We ran r2SCAN, with independent particles on Hf2CS MAX phase (P63/mmc) and found that its film extinction coefficient at 365 nm is 1.79 and its optical constant n of the film at a wavelength of 365 nm is 2.37.
When Er5HgTl3(30-34) surface (No. 193) is calculated with DFT (r2SCAN), the workfunction is 3.55 eV.
We ran hybrid DFT (HSE06) on RbMgBO3 (No. 198) and found that its formation energy per atom is -2.49 eV/atom.
When AcPd2Ge2 (No. 15) is calculated with DFT (PBEsol), the formation energy per atom is -0.80 eV/atom.
When K2NiO2 (No. 139) (temperature: 300, grain: 1) is calculated with r2SCAN+U, the four-phonon scattering fraction for heat-carrying modes at 300 K from the Boltzmann transport equation with r2SCAN+U is 19.1 % and the phonon mean free path at 50% cumulative lattice thermal conductivity at 300 K (BTE, r2SCAN+U) is 12.2 nm.
We ran DFT (r2SCAN) on alpha-germanium(IV) nitride(21-30) surface (remark: may be polar) and found that its specific surface energy is 2.17 J m⁻².
When ordered Sn0.25Si0.75O2(10-10) surface (No. 154) is calculated with DFT (r2SCAN) (remark: may be polar), the specific surface energy is 1.51 J m⁻².
When Hf2Ge(112) surface (No. 140) is calculated with DFT (r2SCAN), the workfunction is 3.67 eV.
We ran DFT (r2SCAN) on NaAg8Al4 (No. 139) and found that its density is 7.21 g/cc, its signed distance to the hull of all other phases (positive above) is -12 meV atom⁻¹, its cohesion energy is 3.04 eV/atom and its DOS at the Fermi level is 0.22 per eV per atom.
We ran DFT (r2SCAN) on Ba2VCl6 (No. 14) and found that its bulk elastic modulus is 25 GPa.
We ran at 1064 nm, r2SCAN carried to HSE06's gap by Miller's rule on Ra5Nb2O10 (No. 36) (wavelength: 1064) and found that its largest effective nonlinear optical coefficient d_eff under phase matching at 1064 nm is 0.00 pm/V, its d_eff²/n³ for phase-matched SHG at 1064 nm is 0.00 pm²/V², its d_powder(1064 nm) is 1.07 pm/V and its max. d_SHG (all polarizations parallel, λ = 1064 nm) is 1.47 pm/V.
We ran r2SCAN+rVV10 with independent particles and HSE06's gap, at 589 nm on Mg2HgCdS4 (No. 121) and found that its Δn at 589 nm (for hν < direct E_g) is 0.012 and its refractive index at 589 nm (for photon energies below the direct gap) is 2.36.
When Cd2Zn (Fm-3m) is calculated with Boltzmann equation in r2SCAN, the average phonon linewidth-to-frequency ratio at 300 K from the Boltzmann transport equation with r2SCAN is 10.35 %.
When V6CrGe (No. 200) is calculated with DFT (r2SCAN), the total magnetic moment per atom is 0.01 Bohr magnetons per atom.
When Cd2Mn3O8 (No. 12) (temperature: 300) is calculated with Boltzmann equation in PET-OMat, on a structure that the potential relaxed and DFT didn't (remark: without scattering by spins), the lattice thermal conductivity along the b axis at 300 K from the Boltzmann transport equation with a machine-learning potential is 8.32 W m-1 K-1 and the κ_L along c at 300 K (MLIP-BTE) is 9.27 W m-1 K-1.
We ran r2SCAN+rVV10 on ordered ScMg0.5Hg0.5 (No. 225) (remark: the magnetic order is undecided) and found that its total magnetic moment per atom is 0.00 Bohr magnetons per atom.
We ran G₀W₀@r2SCAN on Ge4TeSe3 (R3m) and found that its G₀W₀ conduction-band complexity factor is 1.6, its smallest principal electron effective mass (G₀W₀) is 0.15 mₑ, its electron effective mass m* from one-shot GW along the axis of largest mass is 0.30 mₑ, its assured Fermi surface complexity factor for electrons from G0W0 is 1.6 and its assured electron density-of-states effective mass (G0W0) is 0.32 mₑ.
We ran DFT (r2SCAN) on SnP4O12 (Pbcn) and found that its formation energy per atom is -2.17 eV/atom.
We ran DFT (r2SCAN) on CaZr2Ir2(101) surface (No. 139) and found that its workfunction is 2.83 eV.
We ran HSE06+D3 on AgCuInGaTe4 (No. 82) and found that its atomic volume is 29.1 Å³ per atom.
We ran DFT (r2SCAN) on Cd4ZnS5 (Cmc21) and found that its ε_∞ is 5.42, its frequency of the lowest-lying optic mode at the zone centre is 46 cm^-1, its highest optical phonon frequency for q → 0 including the nonanalytic term is 314 cm^-1 and its mean infrared-active phonon frequency is 236 cm^-1.
We ran DD-RSH-CAM with spin-orbit coupling on palmierite-type Ba3Nb2O8 (No. 166) and found that its computed smallest vertical gap relative to the band gap E_g, both from DD-RSH-CAM is 0.06 eV.
When SrGa2O4 (Pnma) is calculated with hybrid DFT (HSE06), the computed direct band gap is 4.68 eV.
We ran DFT (r2SCAN) on EuVO4 (europium vanadate) (No. 141) (remark: the magnetic order is undecided) and found that its total magnetic moment per atom is 1.00 Bohr magnetons per atom.
We ran r2SCAN+rVV10 on SrGa2Se4 (strontium selenogallate) (No. 66) and found that its G is 22 GPa and its modulus of elasticity in tension is 56 GPa.
We ran hybrid DFT (HSE06) on SrNb6O16 (No. 38) and found that its computed band gap E_g is 3.22 eV.
We ran hybrid DFT (HSE06) on YSF (P63/mmc) and found that its computed band gap E_g is 3.58 eV.
We ran DFT (r2SCAN) on Li11TiP5 (No. 8) and found that its density is 1.78 g/cc, its signed distance to the hull of all other phases (positive above) is 19 meV atom⁻¹ and its cohesion energy is 3.12 eV/atom.
When tetragonal pentamolybdenum trisilicide(211) surface (No. 140) is calculated with DFT (r2SCAN), the specific surface energy is 2.53 J m⁻².
We ran DFT (r2SCAN) on BaAu2P4 (No. 70) and found that its G is 16 GPa and its modulus of elasticity in tension is 42 GPa.
We ran r2SCAN+U on Li3CrO4 (lithium chromate(V)) (No. 31) and found that its bulk elastic modulus is 70 GPa.
When chalcopyrite cadmium tin diphosphide (No. 122) is calculated with r2SCANh, the total magnetic moment per atom is 0.00 Bohr magnetons per atom.